DFT results

PBEsol predicts that the band of the bend of OH bonded to Hf and Si (one mode per cell) at the reacting site before the step O-HfBr3* + H → O-HfBr2* + HBr (earlier: HfBr4 binds at O-H and loses Br as HBr) on α-cristobalite SiO2(101) surface with 4.9 single silanol groups per nm² (1.6 nm² cell) (remark: not checked against measurements; rough, from few k-points) has an integrated IR absorption intensity per cell, summed over both in-plane polarisations of 130 km/mol.